Calculated properties

According to r²SCAN+rVV10, a Zr atom (bonded to 4 Br, and to 2 O of the surface) of intact adsorbed ZrBr4 on α-cristobalite SiO2(101) with 4.9 single silanols per nm² (coverage 0.61 per nm²) has a shortest bond length Zr-Br of 2.47 Å, a longest bond length Zr-Br of 2.58 Å, a shortest bond length Zr-O (to the surface) of 2.33 Å, a longest bond length Zr-O (to the surface) of 2.59 Å and a height above the adsorbate-free surface's top heavy atom of 1.3 Å.